First-principles data

Q: What does PBEsol give for a (110) film of Ti4AgZn (about 8 Å thick, with Au for the outermost Ag)?
A: The average nearest-neighbour interatomic distance is 2.722 Å, the thickness between the outermost atoms is 6.210 Å and the distance from a substituted site to the nearest host atom in the film is 2.740 Å.

Q: What does r2SCAN+D3(BJ) give for a neutral O interstitial in LiRbTe [P4/nmm, no. 129] (supercell size: 48 atoms, reference: pure elements)?
A: The E$_f$ is -1.17 eV.

Q: What does r2SCAN+SOC give for Au substituting for Ag (13-fold site) in ZnAg$_4$Mg$_2$Ba [R-3m, no. 166] (substitution level 1/16)?
A: The D(E) averaged from about 0.4 eV below to about 0.4 eV above E$_F$ is 0.407 states/eV per atom.

Q: What does r2SCANh give for Fe substituting for Al in YAP (yttrium monoaluminate) (substitution level 1/8)?
A: The computed max. energy gap near E$_F$ is 3.427 eV, the computed electronic gap between occupied and empty levels is 3.427 eV, the total magnetic moment per cell is 5 Bohr magnetons and the maximum local spin moment is 4.109 Bohr magnetons.